When 2H-stacked MoTe2 (P63/mmc) in which vanadium substitutes for 2% of the molybdenum atoms (impurity density 2.6×10²⁰ cm⁻³) (layered bulk, ordered neutral dopant array, undoped-host r2SCAN+rVV10 cell, -6m2 site) is calculated with r²SCAN+rVV10 (remark: not checked against measurements), the average first-shell distance around vanadium is 2.684 Å, the displacement of the V atom from its ideal lattice site is 0.00 Å and the mean nearest-neighbour distance at the substitution site in the pristine host is 2.722 Å.